Calculated properties

Sn2Mo (10-11) surface (P6_222, hexagonal) | RPBE | DFT (RPBE) adsorption energy for H* -0.41 eV | RPBE adsorption energy of OH -0.12 eV | RPBE-calculated ΔE_ads(H) − ΔE_ads(OH) -0.30 eV
ErAgSe2 (P212121) | r2SCAN | calculated density 7.39 g cm⁻³ | E_hull (compound itself excluded from the hull) 7 meV per atom; vs experiment: density 7.25 g/cm³ (orthorhombic, AgErSe2 type, direct density measurement)
MoWSe3S (P-3m1, trigonal) | HSE06+D3 | formation energy per atom -0.74 eV/atom
GaCo3Mn2 (01-12) surface (P-3m1, trigonal) | r2SCAN | specific surface energy 2.22 J m⁻²
Pd9Se8 (Fm-3m, cubic) | r2SCAN | magnetic moment per atom 0.00 Bohr magnetons per atom
La4O4N (R-3m, rhombohedral) | r2SCAN+rVV10 | K0 129 GPa
Ru4Sm3Ge13 (110) surface (Pm-3n, cubic) | r2SCAN | work function Φ 4.04 eV
Ir2La4Se (R-3m, rhombohedral) | optB86b-vdW | formation energy per atom -1.03 eV/atom
Ti4Y3HoO14 (C2/c, monoclinic) | r2SCAN | formation energy per atom -3.65 eV/atom
Sc6ThHf7N14 (R-3), (3-1-24) surface | r2SCAN | specific surface energy 1.51 J m⁻²
ordered MgTe0.8Se0.2 (01-18) surface (R3m, rhombohedral) | r2SCAN+rVV10 | specific surface energy 0.59 J m⁻²
TlIrTi2 (I4/mmm, tetragonal) | r2SCAN | modulus of rigidity 54 GPa | elastic modulus 142 GPa
Be4AsPI2 (I-42m, tetragonal), face: (0 0 1) | r2SCAN+rVV10 (remark: with most of the surface rearranged) | mean surface energy of the equilibrium morphology 0.51 J m⁻² | surface area fraction of the dominant form on the equilibrium crystal shape 43 % | flatness of the minimum-surface-energy crystal shape 1.62 | Wulff shape elongation 1 | particle sphericity from the Wulff construction 0.86 | formation energy of a 5-nanometer particle -0.205 eV/atom
Dy3CdO2B2H8Br4F (P3, trigonal) | r2SCAN+rVV10 | formation energy per atom -1.51 eV/atom
PbBe8Ge7P16 (101) surface (P-4, tetragonal) | r2SCAN (remark: may be polar) | specific surface energy 1.11 J m⁻²
Sn8Zn8Mg8Ge8AsN31 (P1, triclinic) | r2SCAN | formation energy per atom -0.38 eV/atom
Cd4Rb3CsCl12 (Im-3, cubic) | r2SCAN+rVV10 | cell volume per atom 27.7 Å³ per atom
CaGe4 (P-3m1, trigonal) | r2SCAN | formation energy per atom -0.28 eV/atom
Zn4O7B2 (211) surface (F4_132, cubic) | r2SCAN | IP 6.46 eV
GaInO3 (Pna2_1, orthorhombic) | HSE06 | magnetic moment per atom 0.00 Bohr magnetons per atom
ScMg2Ni (Pmmm) | r2SCAN | cell volume per atom 19.5 Å³ per atom
HgCu2GeSeS3 (Cm, monoclinic) | r2SCAN | calculated density 5.78 g cm⁻³ | E_hull (compound itself excluded from the hull) 24 meV per atom | cohesive energy 3.30 eV/atom
A15 Mo3Si (Pm-3n, cubic) | r2SCAN | magnetic moment per atom 0.00 Bohr magnetons per atom
InBaGe4N7 (11-20) surface (P6_3mc, hexagonal) | r2SCAN | specific surface energy 1.65 J m⁻²
W17Ta5Ge2 (P4mm, tetragonal) | r2SCAN | formation energy per atom 0.02 eV/atom
W4O11Te2 (I4/mmm, tetragonal) | r2SCAN | cell volume per atom 16.0 Å³ per atom
Zn4Pd30As (100) surface (Amm2, orthorhombic) | PET-MAD, on structures that it relaxed and DFT didn't (remark: on the first side of (100)) | energy barrier for dissociating gaseous H2 on the surface from a machine learning force field (MLFF), with structures optimised by the same model 0.00 eV
ZnLiCsGeP4 (I-4, tetragonal) | r2SCAN+rVV10 | cell volume per atom 24.2 Å³ per atom
HgSi2O4 (R-3m, rhombohedral), H_i defect | the study of a defect in HSE06 (with r2SCAN+rVV10's lattice and size correction) | donor level below the CBM (HSE06) 1.05 eV | acceptor transition level of the defect above the valence band maximum (HSE06) 0.51 eV | deepest defect energy level above the VBM or below the CBM, whichever is closer (DFT-HSE06) 0.51 eV
In2PbTe4 (R-3m, rhombohedral) | the study of doping limits (r2SCAN+rVV10, against HSE06's band edges) | n-type pinning energy below the CBM -0.16 eV
Co24TaSe50 (C2/m) | r2SCAN+rVV10 | calculated density 6.81 g cm⁻³ | E_hull (compound itself excluded from the hull) 58 meV per atom | cohesive energy 3.84 eV/atom | Fermi-level density of states 0.50 per eV per atom
Zr2InTl3O10 (P-1, triclinic) | HSE06 | calculated bandgap 2.32 eV